Calculated properties

Crystal & Space group & Case & Functional & Remark & Result \\
\hline
monoclinic zirconia & P2_1/c & Se substituting for O, O site with Zr coordination number 3 and average bond distance 2.09 Å, supercell moment 0 μB for charge +2, 1 μB for charge +1, metastable atomic arrangement for charge +2 & HISS & it has rearranged away from the named sites; one charge is never the lowest (negative U); the host also self-traps holes; such barriers missed their lab check, and real ones can be far lower & classical activation energy for hole capture at charge +1, from the CC diagram 0.21 eV; Marcus barrier for valence-band hole capture by the +1 charge state 0.15 eV \\
theta-Al2O3 & C2/m & F on O's site, on the O site with 3 Al neighbours at a mean 1.79 Å, net spin 0 μB at charge +1 and 1 μB at charge 0, in a metastable form at charge +1 & HSE & one charge is never the lowest (negative U); such barriers missed their lab check, and real ones can be far lower & classical activation energy for hole capture at charge 0, from the CC diagram 1.52 eV \\
c-indium oxide & - & Se substituting for O, total spin moment of 1 μB in the +1 charge state and 0 μB in the 0 charge state & DD-r²SCAN & one charge is never the lowest (negative U); the host also self-traps holes; from an extrapolated curve; such barriers missed their lab check, and real ones can be far lower & classical activation energy for hole capture at charge 0, from the CC diagram 0.32 eV \\
ordered Hf0.5Zr0.5O2 & Pc & La substituting for Zr neighboring an O vacancy, on the O sublattice with 1 Hf and 2 Zr neighbours, average bond length 2.11 Å, total magnetization 0 μB for q = +1 and 1 μB for q = 0 & r²SCAN & the host also self-traps holes; such barriers missed their lab check, and real ones can be far lower & classical activation energy for hole capture at charge 0, from the CC diagram 1.31 eV; Marcus barrier for valence-band hole capture by the 0 charge state 1.05 eV \\
β-silicon nitride & - & Ge substituting for Si neighboring Ge substituting for Si, μ_tot(q = -1) = 1 μB, μ_tot(q = -2) = 0 μB, q = -1 in a metastable atomic configuration & HISS & it has rearranged away from the named sites; one charge is never the lowest (negative U); from an extrapolated curve; such barriers missed their lab check, and real ones can be far lower & classical activation energy for hole capture at charge -2, from the CC diagram 1.82 eV \\
baddeleyite-type hafnium oxide & - & Sc substituting for Hf neighboring an O vacancy, at the O site with 4 Hf neighbors (average distance 2.20 Å), spin moment 0 μB in the -1 charge state and 1 μB in the -2 charge state & HSE & the pair isn't bound at some charges; such barriers missed their lab check, and real ones can be far lower & height of the crossing point above the initial-state minimum in the configuration coordinate diagram, electron capture at q = -1 0.12 eV \\
gallium nitride & - & Ca substituting for Ga neighboring Cd substituting for Ga, total spin moment of 0 μB in the 0 charge state and 1 μB in the -1 charge state & HSE & the spin is unsure; may be a broken-symmetry spin state; the carrier's state changes on the way, so the curve is extrapolated; from an extrapolated curve; such barriers missed their lab check, and real ones can be far lower & height of the crossing point above the initial-state minimum in the configuration coordinate diagram, electron capture at q = 0 1.84 eV; non-radiative electron-capture barrier by Marcus theory, starting from charge state 0 2.28 eV \\
rhombohedral lanthanum aluminate & R-3c & Fe substituting for Al, total spin moment of 3 μB in the +2 charge state and 2 μB in the +1 charge state & DD-r²SCAN & the spin is unsure; a lower electronic state was found; such barriers missed their lab check, and real ones can be far lower & classical activation energy for hole capture at charge +1, from the CC diagram 0.12 eV; Marcus barrier for valence-band hole capture by the +1 charge state 0.10 eV \\